CaY3In4 (space group R-3m), (0001) surface by r2SCAN+rVV10 -> work function 2.87 eV
Sc9Ni5Ge8 (space group Immm), (012) surface, no spin by r²SCAN -> work function 4.07 eV
orthorhombic LiSbYb(001) slab (space group No. 62) by r2SCAN+rVV10 -> work function 3.43 eV
HfPtAu (space group P4/nmm), (001) surface by r²SCAN -> work function 4.94 eV
Rh7B3 (space group P63mc), (10-10) surface by r²SCAN -> work function 4.77 eV
cubic BIr6Sc2(110) slab (space group No. 225) by r²SCAN -> work function 4.49 eV
Sc4ZnAl3 (space group R-3m), (02-21) surface by r²SCAN -> work function 3.66 eV
orthorhombic As2Ni3(010) slab (space group No. 72), spin-unpolarized by r²SCAN -> work function 4.79 eV
rhombohedral CaCu4P2(10-17) slab (space group No. 166) by r²SCAN -> work function 4.23 eV
tetragonal Hg8In(332) slab (space group No. 139) by r2SCAN+rVV10 -> work function 4.29 eV
monoclinic Ge2Pd8Si(11-1) slab (space group No. 12) by r²SCAN -> work function 4.59 eV
cubic Au7Pd(110) slab (space group No. 225) by r²SCAN -> work function 5.07 eV
tetragonal Ge4LiOs(001) slab (space group No. 140) by r²SCAN -> work function 2.81 eV
Hf2CuSi2 (space group P4/mbm), (310) surface by r²SCAN -> work function 4.10 eV
La2Pt4Ga3 (space group Cmce), (041) surface by r²SCAN -> work function 3.51 eV
trigonal CuGa2Sc3(01-12) slab (space group No. 164) by r²SCAN -> work function 3.40 eV
tetragonal CuPZr4(001) slab (space group No. 124) by r²SCAN -> work function 4.11 eV
tetragonal Ag2Li2Sr(103) slab (space group No. 139) by r²SCAN -> work function 3.01 eV
trigonal Cd2Na7(01-13) slab (space group No. 164) by r2SCAN+rVV10 -> work function 2.79 eV
monoclinic N6ScTi5(131) slab (space group No. 12) by r²SCAN -> work function 2.55 eV
cubic AlCu2Sc(331) slab (space group No. 225) by r²SCAN -> work function 3.61 eV
Bi6SnO12 (space group R-3), (21-31) surface by r²SCAN -> work function 5.44 eV
rhombohedral N6Sc8Zr(2-1-13) slab (space group No. 148) by r²SCAN -> work function 3.00 eV
Pt2Ge (space group I4/mmm), (001) surface by r²SCAN -> work function 5.09 eV